DFT results

Within RPBE, a neutral Zr self-interstitial in ZrSnTe (P4/nmm) (24-atom cell, chemical potentials of the pure elements) (remark: doubtful: it includes the strain energy of another functional's geometry) is found to have a defect formation energy of 4.7 eV.
Within LDA, a neutral Te vacancy defect (next to 3 Hf) in HfTiTe4 (P-3m1) (24-atom cell, chemical potentials of the pure elements) (remark: doubtful: it includes the strain energy of another functional's geometry) is found to have a defect formation energy of 3.2 eV.
A neutral Ga-on-Al antisite (site 2 of 3) in InGa2Al3As2P4 (P1) (36-atom cell, from the pure elements) was studied in GGA-PBEsol, where its defect formation energy equals 0.3 eV.
Within PW91, a neutral H interstitial defect in zinc-blende SiGe (Ge-rich environment, 54 atoms per supercell) (remark: doubtful: it includes the strain energy of another functional's geometry) is found to have a defect formation energy of 1.5 eV.
Within PET-OMAD-S (machine-learned potential), a neutral Ta vacancy defect in TaWSi4 (C2/m) (36-atom cell, chemical potentials of the pure elements) is found to have a defect formation energy of 4.0 eV.
Within LDA, a neutral Ti vacancy defect in TiTaSi4 (Amm2) (30-atom cell, chemical potentials of the pure elements) (remark: doubtful: it includes the strain energy of another functional's geometry) is found to have a defect formation energy of 2.4 eV.
A neutral H interstitial in BaSrTiSnO6 (Pmm2) (30-atom cell, from the pure elements) was studied in r²SCAN (remark: doubtful: it includes the strain energy of another functional's geometry), where its defect formation energy equals 1.8 eV.
Within rSCAN, a neutral Al-on-Zr antisite (8-fold site) in Zr4Al3 (Cmmm) (Al-rich environment, 28 atoms per supercell) (remark: doubtful: it includes the strain energy of another functional's geometry) is found to have a defect formation energy of 0.0 eV.